{"formula": "monoclinic ordered Hf0.5Zr0.5O2(010) surface", "sg": "P2_1/m", "case": "d_slab = 5.4 Å", "xc": "GGA-PBEsol", "computed E_g [eV]": 3.66}
{"formula": "trigonal AgCu(11-20) surface", "sg": "P3m1", "case": "d_slab = 5.5 Å", "xc": "GGA-PBEsol", "computed E_g [eV]": 0.00}
{"formula": "Ge2Sc2SeTe4", "sg": "Cm", "case": "(010) surface, 11.5 Å film", "xc": "GGA-PBEsol", "computed E_g [eV]": 0.94}
{"formula": "Sc6Al3InN10", "sg": "Amm2", "xc": "mBJ", "computed E_g [eV]": 1.21}
{"formula": "monoclinic CdSnSi2O6", "sg": "C2/c", "xc": "r2SCAN+D3(BJ)", "computed E_g [eV]": 3.41}
{"formula": "orthorhombic In2GaAs2Sb(100) surface", "sg": "Imm2", "case": "d_slab = 8.8 Å", "xc": "HSE", "computed E_g [eV]": 1.50}
{"formula": "rhombohedral ordered In0.5Ga1.5O3", "sg": "R3", "xc": "SCAN", "computed E_g [eV]": 2.39, "lab value": "In0.5Ga1.5O3 (alloy): band gap 4.55 eV (film)"}
{"formula": "2H-SiC(10-10) surface", "case": "5.3 Å film with H-terminated surfaces", "xc": "HSE06@PBE", "computed E_g [eV]": 4.44, "lab value": "bulk SiC (2H, P63mc): band gap 3.3 eV"}
{"formula": "CoFe", "case": "thin (001)-oriented layer, ~8 Å slab cut parallel to the {110} planes of the cubic parent structure", "xc": "r²SCAN", "computed E_g [eV]": 0.00}
{"formula": "orthorhombic Mg3SSeTe(100) surface", "sg": "Imm2", "case": "d_slab = 8.5 Å", "xc": "r²SCAN", "computed E_g [eV]": 2.76}
{"formula": "zinc-blende Si0.5Ge0.5", "xc": "GLLB-SC", "computed E_g [eV]": 0.94, "lab value": "Si0.5Ge0.5 (alloy, amorphous): optical gap 1.45 eV (film, hydrogenated a-Si,Ge:H, about 50 at.% Ge, glow discharge, Tauc plot)"}
{"formula": "orthorhombic Ti2N2S", "sg": "Cmc2_1", "xc": "SCAN", "computed E_g [eV]": 1.61}
{"formula": "hexagonal TiSiC2(10-10) surface", "sg": "P6_3mc", "case": "d_slab = 11.2 Å", "xc": "GGA-PBE", "computed E_g [eV]": 0.54}
{"formula": "tetragonal ordered Mg0.5Zn0.5O", "sg": "P4/mmm", "xc": "r²SCAN", "computed E_g [eV]": 2.31, "lab value": "Mg0.5Zn0.5O (alloy): band gap 4.5 eV (film, metastable solid solution)"}
{"formula": "YSc2N3", "sg": "I4/mmm", "case": "(110) surface, 4.6 Å film", "xc": "GGA-PBEsol", "computed E_g [eV]": 0.28}
{"formula": "rock-salt NaCl", "xc": "GW (G0W0@PBE)", "computed E_g [eV]": 8.06, "lab value": "band gap 8.5 eV (NaCl type)"}